Crystal; Symmetry; Case; Functional; Remark; Result
diamond (C); -; single vacancy next to a substitutional boron dopant, net spin 2 μB at charge -1 and 1 μB at charge -2; HISS; "the pair isn't bound at some charges; such values missed their lab check"; "structural relaxation energy of the q = -1 state from the atomic positions of the q = -2 state 0.20 eV; Huang–Rhys S of the final charge state -1 after a vertical transition at the geometry of charge state -2 2.9; energy of the effective phonon mode at charge -1, 1D configuration coordinate for the -1/-2 transition 69 meV; structural relaxation energy of the q = -2 state from the atomic positions of the q = -1 state 0.18 eV; Huang–Rhys S of the final charge state -2 after a vertical transition at the geometry of charge state -1 2.8; energy of the effective phonon mode at charge -2, 1D configuration coordinate for the -1/-2 transition 65 meV"
GaN(10-10) surface passivated with one fluorine atom on every top-layer gallium and one hydrogen atom on every top-layer nitrogen; -; etch step *GaF + *NH + HF(g) → *GaF-F + *NH-H (HF splitting its H-F bond over GaF and NH), 0.99 nm² cell; RPBE//r²SCAN+rVV10; not checked against measurements; "E(TS) − E(adsorbed reactants) 1.92 eV; E_TS (relative to separated reactants) 1.71 eV; backward barrier 0.32 eV"
ordered Hf0.5Zr0.5O2; #7; vacant oxygen site next to a silicon dopant on a hafnium site, on the O site with 2 Hf + 1 Zr neighbours at a mean 2.11 Å, net spin 0 μB at charge +2 and 1 μB at charge +1; DD-r²SCAN; "one charge is never the lowest (negative U); such values missed their lab check"; "vertical emission energy for radiative electron capture at charge state +2 0.56 eV; E_abs for electron photoemission to the conduction band from q = +1 (vertical) 3.09 eV"
amorphous HfO2 on amorphous In2O3; -; "Hf atom (bonded to 6 O at 1.94 to 2.45 Å and 1 S at 2.74 Å; bonded to the added S; 3.4 Å into the amorphous HfO2 from the interface) at an O vacancy with added S (charge +2; 2.6 Å into the amorphous HfO2 from the interface) in a stack"; r²SCAN ΔSCF on HSE06 geometries; "atoms' shifts narrowly missed their lab check; one small model of the interface; includes a wider rearrangement of the stack; the frozen core made Hf's shifts 21% too large in test molecules"; Hf 4f CLS vs. mean BE inside defect-free a-HfO2 -0.33 eV
amorphous Si2N2O with 1.7 NH2, 3.4 OH and 3.4 NH per nm²; -; "surface N atom (bonded to 2 Si, and to C of the adsorbate; 2.7 Å below the adsorbate-free surface's top heavy atom) beside reacted CF2 (inserted into a surface Si-N bond), coverage 0.85 per nm²"; r²SCAN ΔSCF on r²SCAN+rVV10 geometries; "its lab check passed, but had no case like this; one small patch, and a learned potential made the glass; the surface is metastable, as it has a lower form; other products may be lower"; "N 1s binding energy (referenced to the vacuum level of the adsorbate-free surface, calibrated to one measured line) 403.16 eV; nitrogen 1s core-electron binding energy shift (ΔCEBE) from the same level in the substrate 0.96 eV; initial-state contribution to the substrate-referenced nitrogen 1s binding-energy shift 0.77 eV; screening component of the substrate-referenced nitrogen 1s binding-energy shift 0.19 eV"
amorphous Ga-Zn-O with Ga:Zn = 1:2; -; "O atom (bonded to 1 Ga and 3 Zn; 3.41 Å from the defect) at an O vacancy (charge +2; the missing O was bonded to 1 Ga and 2 Zn; nearest metals Zn at 1.8 Å, Ga at 1.9 Å, Zn at 2.2 Å, Ga at 3.1 Å and Zn at 3.4 Å)"; r2SCAN meta-GGA; "not checked against measurements; a learned potential made the glass; includes a lasting rearrangement of the glass; without the cell's charged background, about 0.2 eV higher per unit of positive charge; with the core hole its sign may differ"; "O 1s XPS binding energy shift (initial-state approximation) referenced to the mean of all O sites in the defect-free film 0.70 eV; initial-state O 1s core-level binding energy shift relative to the same atom in the defect-free structure 0.34 eV"
anatase TiO2; #141; cobalt dopant on a titanium site, charge +2, spin 3/2, about C1 symmetry, nucleus: O with 1 Co at 1.78 Å and 2 Ti at 2.20 to 2.38 Å, 1.78 Å from the atom with the most spin; r²SCAN on HSE06 geometries; a lower, rearranged state exists; "oxygen-17 quadrupole coupling constant (QCC) -7.41 MHz; spin density integrated over the atom's Voronoi cell 0.763 electrons"
ZrO2(-111) (monoclinic, hydroxylated, bridging OH at 4.5 nm⁻²); -; "surface Zr atom (bonded to 6 O, and to N of the adsorbate; 1.4 Å below the adsorbate-free surface's top heavy atom; one of 2 alike) beside intact adsorbed Ti(NMe2)4, coverage 0.75 per nm²"; HSE06 ΔSCF on r²SCAN+rVV10 geometries; "its lab check passed, but had no case like this; its calibration, in a metal, may not carry over; a bond of the surface opens; less sure for a transition metal in a compound"; Zr 3d5/2 binding energy (referenced to the vacuum level of the adsorbate-free surface, calibrated to one measured line) 185.84 eV
wurtzite AlN; #186; hafnium dopant on an aluminum site next to a hafnium dopant on an aluminum site, charge +1, spin 1/2, about Cs symmetry, nucleus: N with 2 Al at 1.85 to 1.87 Å and 2 Hf at 2.05 Å, 2.05 Å from the atom with the most spin; HSE06 hybrid DFT; -; "¹⁴N isotropic hyperfine coupling constant 0.82 MHz; ¹⁴N dipolar HFCC A_dip (A∥ = A_iso + 2A_dip) 2.55 MHz; C_Q(¹⁴N) 0.92 MHz; EFG asymmetry parameter η 0.00; spin density integrated over the atom's Voronoi cell 0.068 electrons; site-projected net spin of p character (PAW sphere) 0.017 electrons"
gas-phase dissociation Cu(nacnac)(OH2) → Cu(OH2) + nacnac; -; nacnac: N,N'-dimethyl-2,4-pentanediiminato; r²SCAN-D4//ωB97X-D3(BJ); not checked against measurements; bond dissociation energy at 0 K 3.71 eV
cubic Y2O3; -; native oxygen interstitial next to a native oxygen interstitial, charge -1, spin 1/2, about C1 symmetry, nucleus: Y with 7 O at 2.22 to 2.47 Å, 2.31 Å from the atom with the most spin; PBEsol on HSE06 geometries; "this charge is never the stable one; the isotropic part lacks core polarization"; "⁸⁹Y isotropic hyperfine coupling constant -3.68 MHz; anisotropic ⁸⁹Y hyperfine parameter b (A∥ = a + 2b) -2.38 MHz"
reaction AlH2(hfac)* → AlH2* + hfac* on Al/Cu-terminated η2-CuAl(001) (axes b < c < a); -; hfac: hexafluoroacetylacetonate; RPBE//rev-vdW-DF2; only an estimate, as no saddle converged; "E_TS − E_IS, with the adsorbed reactant as initial state 1.19 eV; transition-state energy relative to the gas-phase reactant -0.45 eV"
α-Al2O3; #167; tellurium dopant on an oxygen site, net spin 0 μB at charge 0 and 1 μB at charge -1; HISS; "one charge is never the lowest (negative U); such values missed their lab check"; "E_abs for electron photoemission to the conduction band from q = -1 (vertical) 3.50 eV; vertical emission energy for radiative capture of a hole by the defect in charge state -1 5.94 eV"
amorphous InGaZnO_x (In/Ga/Zn molar ratio 5/1/6); -; O atom (bonded to 2 In and 1 Zn at 1.94 to 2.15 Å), defect-free, quenched sample 7; LAK on r²SCAN geometries; "such values missed their lab check; a learned potential made the glass"; ¹⁷O C_Q 4.23 MHz
Ir(acac)2* + H* → Ir(acac)* + Hacac* on Ir(100); -; Hacac: acetylacetone (enol), acac: acetylacetonate; harmonic transition-state theory on optB88-vdW//rev-vdW-DF2; "the same calculation in rev-vdW-DF2 missed its lab check on barriers; the saddle is only one stage's, and another may be higher; the barrier may be far too high, as the path may not begin at the reactant's lowest pose; DFT didn't follow the whole path; the saddle is mainly another motion than the bond's breaking"; "log10 of the forward reaction rate per site in s⁻¹ at unit coverages and 200 °C -9.2; log10 of the forward reaction rate per site in s⁻¹ at unit coverages and 300 °C -5.4; log10 of the forward reaction rate per site in s⁻¹ at unit coverages and 400 °C -2.7; 300 °C reverse rate constant per site at unit coverages, log10(k/s⁻¹) -4.7"
a single B adatom on Ru(10-10); -; -; DFT (PBEsol); -; "shortest interatomic distance to Ru at the top of the lowest hopping barrier 1.95 angstrom; adatom height at the transition state of the easiest hop, relative to the clean surface's outermost atom 0.98 angstrom; Bader charge at the saddle point for the most favorable hop 0.06 e; abs(μ_spin) on the adatom (Hirshfeld, easiest-hop saddle) 0.00 μB"